formula  space group  functional  formation enthalpy [eV atom⁻¹]
Ca2CrRuO6  P21/c  r2SCAN  -2.43